Computed values

t-ZrO2, Ni replacing Zr (Ni_Zr) | DD-RSH-CAM | minimum Ni–O interatomic distance in charge state -1 1.90 Å | distance of the Ni atom from the lattice site, charge -1 0.00 Å | minimum Ni–O interatomic distance in charge state -2 2.03 Å | distance of the Ni atom from the lattice site, charge -2 0.25 Å | minimum Ni–O interatomic distance in charge state -4 1.94 Å | distance of the Ni atom from the lattice site, charge -4 0.98 Å